{"formula": "Tl3LaO6", "sg": "P2_1/m", "xc": "r²SCAN + spin-orbit coupling", "SOC-induced valence-band spin splitting [meV]": 0.00, "valence-band spin-splitting constant [eV Å]": 0.00, "conduction band spin-splitting energy [meV]": 0.00, "conduction-band spin-splitting constant α [eV Å]": 0.00}
{"formula": "Rb2(HF)(BF4)F", "sg": "Cm", "xc": "r²SCAN + spin-orbit coupling", "SOC-induced valence-band spin splitting [meV]": 9, "valence-band spin-splitting constant [eV Å]": 0.07, "conduction band spin-splitting energy [meV]": 0.00}
{"formula": "rhombohedral PbNb2O6", "sg": "R3m", "xc": "r²SCAN + spin-orbit coupling", "SOC-induced valence-band spin splitting [meV]": 0.00, "conduction band spin-splitting energy [meV]": 52}
{"formula": "C20H24N4O8", "sg": "P-1", "xc": "r²SCAN + spin-orbit coupling", "SOC-induced valence-band spin splitting [meV]": 0.00, "valence-band spin-splitting constant [eV Å]": 0.00, "conduction band spin-splitting energy [meV]": 0.00, "conduction-band spin-splitting constant α [eV Å]": 0.00}
{"formula": "FrKNaSb", "sg": "P-3m1", "xc": "r²SCAN + spin-orbit coupling", "SOC-induced valence-band spin splitting [meV]": 0.00, "valence-band spin-splitting constant [eV Å]": 0.00, "conduction band spin-splitting energy [meV]": 0.00, "conduction-band spin-splitting constant α [eV Å]": 0.00}
{"formula": "Ba3Rh(BO3)3", "sg": "R-3", "xc": "r²SCAN + spin-orbit coupling", "SOC-induced valence-band spin splitting [meV]": 0.00, "valence-band spin-splitting constant [eV Å]": 0.00, "conduction band spin-splitting energy [meV]": 0.00, "conduction-band spin-splitting constant α [eV Å]": 0.00}
{"formula": "Zr6In2S", "sg": "Fm-3m", "xc": "r²SCAN + spin-orbit coupling", "SOC-induced valence-band spin splitting [meV]": 0.00, "valence-band spin-splitting constant [eV Å]": 0.00, "conduction band spin-splitting energy [meV]": 0.00, "conduction-band spin-splitting constant α [eV Å]": 0.00}
{"formula": "FrRh(SO4)2", "sg": "P-1", "xc": "r²SCAN + spin-orbit coupling", "SOC-induced valence-band spin splitting [meV]": 0.00, "valence-band spin-splitting constant [eV Å]": 0.00, "conduction band spin-splitting energy [meV]": 0.00, "conduction-band spin-splitting constant α [eV Å]": 0.00}
{"formula": "ordered Ba0.8Ca0.2Cl2", "sg": "R-3m", "xc": "r²SCAN + spin-orbit coupling", "SOC-induced valence-band spin splitting [meV]": 0.00, "valence-band spin-splitting constant [eV Å]": 0.00, "conduction band spin-splitting energy [meV]": 0.00, "conduction-band spin-splitting constant α [eV Å]": 0.00}
{"formula": "C14H22N2Sn", "sg": "Cmcm", "xc": "r²SCAN + spin-orbit coupling", "SOC-induced valence-band spin splitting [meV]": 0.00, "valence-band spin-splitting constant [eV Å]": 0.00, "conduction band spin-splitting energy [meV]": 0.00, "conduction-band spin-splitting constant α [eV Å]": 0.00}
{"formula": "YSc3(BO3)4", "sg": "P-1", "xc": "r²SCAN + spin-orbit coupling", "SOC-induced valence-band spin splitting [meV]": 0.00, "valence-band spin-splitting constant [eV Å]": 0.00, "conduction band spin-splitting energy [meV]": 0.00, "conduction-band spin-splitting constant α [eV Å]": 0.00}
{"formula": "Ca10(PO4)6Te", "sg": "P-3", "xc": "r²SCAN + spin-orbit coupling", "SOC-induced valence-band spin splitting [meV]": 0.00, "valence-band spin-splitting constant [eV Å]": 0.00, "conduction band spin-splitting energy [meV]": 0.00, "conduction-band spin-splitting constant α [eV Å]": 0.00}
{"formula": "Fr2KInF6", "sg": "Fm-3m", "xc": "r²SCAN + spin-orbit coupling", "SOC-induced valence-band spin splitting [meV]": 0.00, "valence-band spin-splitting constant [eV Å]": 0.00, "conduction band spin-splitting energy [meV]": 0.00, "conduction-band spin-splitting constant α [eV Å]": 0.00}
{"formula": "RbLaCdO3", "sg": "P21/m", "xc": "r²SCAN + spin-orbit coupling", "SOC-induced valence-band spin splitting [meV]": 0.00, "valence-band spin-splitting constant [eV Å]": 0.00, "conduction band spin-splitting energy [meV]": 0.00, "conduction-band spin-splitting constant α [eV Å]": 0.00}
{"formula": "LaAcInN3", "sg": "P2_1/m", "xc": "r²SCAN + spin-orbit coupling", "SOC-induced valence-band spin splitting [meV]": 0.00, "valence-band spin-splitting constant [eV Å]": 0.00, "conduction band spin-splitting energy [meV]": 0.00, "conduction-band spin-splitting constant α [eV Å]": 0.00}
{"formula": "RbBaScSi3O9", "sg": "P2_1/c", "xc": "r²SCAN + spin-orbit coupling", "SOC-induced valence-band spin splitting [meV]": 0.00, "valence-band spin-splitting constant [eV Å]": 0.00, "conduction band spin-splitting energy [meV]": 0.00, "conduction-band spin-splitting constant α [eV Å]": 0.00}
{"formula": "Y5O4(TeO3)2Br3", "sg": "C2/m", "xc": "r²SCAN + spin-orbit coupling", "SOC-induced valence-band spin splitting [meV]": 0.00, "valence-band spin-splitting constant [eV Å]": 0.00, "conduction band spin-splitting energy [meV]": 0.00, "conduction-band spin-splitting constant α [eV Å]": 0.00}
{"formula": "LaTaO4", "sg": "I4_1/a", "xc": "r²SCAN + spin-orbit coupling", "SOC-induced valence-band spin splitting [meV]": 0.00, "valence-band spin-splitting constant [eV Å]": 0.00, "conduction band spin-splitting energy [meV]": 0.00, "conduction-band spin-splitting constant α [eV Å]": 0.00}
{"formula": "ZnICl", "sg": "Cmmm", "xc": "r²SCAN + spin-orbit coupling", "SOC-induced valence-band spin splitting [meV]": 0.00, "valence-band spin-splitting constant [eV Å]": 0.00, "conduction band spin-splitting energy [meV]": 0.00, "conduction-band spin-splitting constant α [eV Å]": 0.00}
{"formula": "BaSr2MgSi2O8", "sg": "P-3m1", "xc": "r²SCAN + spin-orbit coupling", "SOC-induced valence-band spin splitting [meV]": 0.00, "valence-band spin-splitting constant [eV Å]": 0.00, "conduction band spin-splitting energy [meV]": 0.00, "conduction-band spin-splitting constant α [eV Å]": 0.00}
{"formula": "GaICl", "sg": "C2/m", "xc": "r²SCAN + spin-orbit coupling", "SOC-induced valence-band spin splitting [meV]": 0.00, "valence-band spin-splitting constant [eV Å]": 0.00, "conduction band spin-splitting energy [meV]": 0.00, "conduction-band spin-splitting constant α [eV Å]": 0.00}
{"formula": "C16H14OS", "sg": "Pc", "xc": "r²SCAN + spin-orbit coupling", "SOC-induced valence-band spin splitting [meV]": 1, "conduction band spin-splitting energy [meV]": 1}
{"formula": "Ba7H12F2", "sg": "P-6", "xc": "r²SCAN + spin-orbit coupling", "SOC-induced valence-band spin splitting [meV]": 22, "conduction band spin-splitting energy [meV]": 8}
{"formula": "RbCeON", "sg": "R3m", "xc": "r²SCAN + spin-orbit coupling", "SOC-induced valence-band spin splitting [meV]": 57, "valence-band spin-splitting constant [eV Å]": 0.35, "conduction band spin-splitting energy [meV]": 0.00}
{"formula": "Na2SnAs2Se6", "sg": "P-3", "xc": "r²SCAN + spin-orbit coupling", "SOC-induced valence-band spin splitting [meV]": 0.00, "valence-band spin-splitting constant [eV Å]": 0.00, "conduction band spin-splitting energy [meV]": 0.00, "conduction-band spin-splitting constant α [eV Å]": 0.00}
{"formula": "CaAl2Si3O10", "sg": "Cc", "xc": "r²SCAN + spin-orbit coupling", "SOC-induced valence-band spin splitting [meV]": 1, "conduction band spin-splitting energy [meV]": 0.00}
{"formula": "ordered In0.125Al0.875N", "sg": "Cm", "xc": "r²SCAN + spin-orbit coupling", "SOC-induced valence-band spin splitting [meV]": 0.00, "valence-band spin-splitting constant [eV Å]": 0.08, "conduction band spin-splitting energy [meV]": 0.00}
{"formula": "Rb2PbZnF6", "sg": "Fm-3m", "xc": "r²SCAN + spin-orbit coupling", "SOC-induced valence-band spin splitting [meV]": 0.00, "valence-band spin-splitting constant [eV Å]": 0.00, "conduction band spin-splitting energy [meV]": 0.00, "conduction-band spin-splitting constant α [eV Å]": 0.00}
{"formula": "KTlZnF4", "sg": "I4mm", "xc": "r²SCAN + spin-orbit coupling", "SOC-induced valence-band spin splitting [meV]": 4, "conduction band spin-splitting energy [meV]": 15}
{"formula": "MgGaRhO4", "sg": "Imma", "xc": "r²SCAN + spin-orbit coupling", "SOC-induced valence-band spin splitting [meV]": 0.00, "valence-band spin-splitting constant [eV Å]": 0.00, "conduction band spin-splitting energy [meV]": 0.00, "conduction-band spin-splitting constant α [eV Å]": 0.00}
{"formula": "SrPdF4", "sg": "I4/mcm", "xc": "r²SCAN + spin-orbit coupling", "SOC-induced valence-band spin splitting [meV]": 0.00, "valence-band spin-splitting constant [eV Å]": 0.00, "conduction band spin-splitting energy [meV]": 0.00, "conduction-band spin-splitting constant α [eV Å]": 0.00}
{"formula": "double perovskite LiBa2ReO6", "xc": "r²SCAN + spin-orbit coupling", "SOC-induced valence-band spin splitting [meV]": 0.00, "valence-band spin-splitting constant [eV Å]": 0.00, "conduction band spin-splitting energy [meV]": 0.00, "conduction-band spin-splitting constant α [eV Å]": 0.00}